First-principles data

compound	space group	functional	remark	energy of mixing from Au2Cu and Au2Mn in the I4/mmm structure [meV/atom]
Au₄MnCu intermetallic	No. 10	HISS	doubtful: the cell and its end members may not have kept one structure	17.10